First-principles data

Q: What does r²SCAN give for CsRb2LaI6 in R3 (remark: doubtful)?
A: The hole effective mass mh* harmonically averaged over directions is 5.668 mₑ.